DFT results

According to r²SCAN, cubic InP (F-43m) (stretched along [111] with all other stress components relaxed to a constant 4 GPa hydrostatic pressure, stress and strain in excess of their hydrostatic values) (remark: past the first instability in r2SCAN) has a smallest Christoffel matrix eigenvalue ρv² over all directions at 17.5% tensile strain of 10.7 GPa. According to r²SCAN, cubic Si (Fd-3m) (relaxed shear on the (111) plane in the [11-2] direction at a fixed hydrostatic pressure of −2 GPa, stress and strain measured from equilibrium at that pressure) has a lowest Christoffel eigenvalue ρv² over all propagation directions at 28% shear strain of 11.8 GPa.